DFT results

Compound  Theory  Remark  Result
LaAl0.75In0.25O3/Ba0.5Sr0.5TiO3 on Ba0.5Sr0.5TiO3(001)  a dielectric-dependent hybrid with spin–orbit coupling  this method failed a lab check: barrier for electrons  electron barrier from LaAl0.75In0.25O3 into Ba0.5Sr0.5TiO3 -2.707 eV
ScAs (100) contact to YScO3 (001)  r2SCAN+rVV10 with HSE06 band edges  this method failed a lab check: a barrier's change between two metals on one substrate  n-type Schottky barrier height 3.24 eV; p-type Schottky barrier height 3.07 eV
Ba/6H-SiC (000-1) metal-semiconductor junction  r2SCAN with HSE06 band edges  this method failed its lab check  n-type Schottky barrier height 2.26 eV; p-type Schottky barrier height 0.65 eV
Cr3B4/β-Ga2O3 (001) metal-semiconductor junction  r2SCAN with HSE06 band edges  this method failed its lab check  n-type Schottky barrier height 1.17 eV; p-type Schottky barrier height 3.01 eV
La on O-terminated diamond(111)  r2SCAN with HSE06 band edges  this method failed its lab check  n-type Schottky barrier height 4.36 eV; p-type Schottky barrier height 0.94 eV
Bi2TeO6 (010) on t-ZrO2 (100)  r2SCAN+rVV10  -  work per unit area to separate the interface into two free surfaces 2.05 J m-2; minimum distance across the interface d_min 2.03 Å; interfacial dipole energy 1.84 eV
crystalline Re3Ni on amorphous Al2O3 with 2 O/nm² between them  r2SCAN with HSE06 band edges  a learned potential made the glass; doubtful  p-type Schottky barrier height 3.848 eV
Al2O3/crystalline TaTi interface, with 7 interfacial O atoms per nm²  r2SCAN with HSE06 band edges  a learned potential made the glass; doubtful  p-type Schottky barrier height 4.534 eV
Si0.7B0.3O0.41N0.96 in contact with 4H-SiC  dielectric-dependent PBE0  a learned potential made the glass  computed forbidden gap width of the dielectric 5.906 eV
I-42d MgGeP2(110) on I-42d ZnSiAs2(110), fit 2  r2SCAN+rVV10 with HSE06 band edges  this method missed its lab check  hole barrier from MgGeP2 into ZnSiAs2 -0.63 eV; electron barrier from ZnSiAs2 into MgGeP2 -0.24 eV
ZrPt3 on β-Ga2O3(001)  r2SCAN with HSE06 band edges  this method failed its lab check  n-type Schottky barrier height 0.38 eV; p-type Schottky barrier height 3.81 eV
V2AlC (0001) contact to CuSbS2 (001)  r2SCAN+rVV10 with HSE06 band edges  this method failed a lab check: a barrier's change between two metals on one substrate  n-type Schottky barrier height 0.55 eV; p-type Schottky barrier height 1.09 eV
α-FeSi2/Ge (001) metal-semiconductor junction  DFT-r2SCAN  -  interfacial energy γ 1.67 J m-2
P63/mmc Cd(0001) on Pnma YScO3(100)  r2SCAN+rVV10  -  minimum distance across the interface d_min 2.39 Å; interfacial dipole energy 0.60 eV
F-43m AlP(110) on F-43m SiGe(110)  r2SCAN+rVV10  not checked against measurements  hole barrier from AlP into SiGe -1.50 eV; electron barrier from SiGe into AlP -0.30 eV
TaB2 on InGaP2(001)  DFT-r2SCAN  -  interfacial energy γ 0.93 J m-2
ZrC/6H-SiC (000-1) metal-semiconductor junction  r2SCAN with HSE06 band edges  this method failed its lab check  n-type Schottky barrier height 1.50 eV; p-type Schottky barrier height 1.41 eV
Al2O3/CuTa interface  r2SCAN with HSE06 band edges  a learned potential made the glass; doubtful  p-type Schottky barrier height 4.365 eV
Al0.6Hf0.4O1.24N0.31 in contact with SiGe3  dielectric-dependent PBE0  a learned potential made the glass; this method failed its lab check  computed forbidden gap width of the dielectric 5.504 eV
Rh3Se8/ZnO (10-10) metal-semiconductor junction  DFT-r2SCAN  -  interfacial energy γ 1.14 J m-2
Gd3Si5/Si (001) metal-semiconductor junction, with segregated As  DFT-r2SCAN  -  interfacial energy γ 0.87 J m-2
monolayer WSi2N4 stacked on monolayer MoTeSe  r2SCAN+rVV10 with HSE06 band edges  -  electron barrier from MoTeSe into WSi2N4 1.191 eV
Fe(110) on Zr-ended CaZrO3(010) (orthorhombic perovskite structure)  r2SCAN+rVV10  -  interfacial separation 1.55 Å
WSe2 (0001) on CuInO2 (11-20)  r2SCAN+rVV10  -  work per unit area to separate the interface into two free surfaces 0.53 J m-2; minimum distance across the interface d_min 2.81 Å; interfacial dipole energy -0.21 eV
NiSi2 (110) on In4Sn3O12 (100)  r2SCAN+rVV10  -  minimum distance across the interface d_min 1.67 Å; interfacial dipole energy 0.01 eV
monolayer WSe2 stacked on monolayer SbI3  r2SCAN+rVV10  -  binding energy per unit area 12.56 meV/Å^2; interlayer spacing 3.668 Å; interface dipole potential step 0.02 eV
YPt2 (100) on cubic C (100)  r2SCAN+rVV10  -  minimum distance across the interface d_min 2.09 Å
I4/mmm CaO2(001) on R-3m NiBr2(0001)  r2SCAN+rVV10  -  work per unit area to separate the interface into two free surfaces 0.32 J m-2; minimum distance across the interface d_min 3.22 Å; interfacial dipole energy 0.00 eV
cubic CdSe (110) with a GaSb (110) overlayer  r2SCAN+rVV10  this method missed its lab check  electron barrier from CdSe into GaSb 0.71 eV
Ru (0001) in contact with bismite-type Bi2O3 (−101)  r2SCAN+rVV10  -  interfacial separation 1.96 Å
ZrRu (110) on Ag2GeO3 (011)  r2SCAN+rVV10  this method failed a lab check: work of separation  work per unit area to separate the interface into two free surfaces 3.04 J m-2
Pb (111) in contact with BaO-terminated cubic perovskite-type BaTiO3 (001)  r2SCAN+rVV10  this method failed a lab check: a work of adhesion's change between two substrates  reversible work per unit area to separate the interface into two free surfaces 0.41 J m-2; work of adhesion (lesser of the work of separation and twice the metal surface energy) 0.41 J m-2; θc 97 °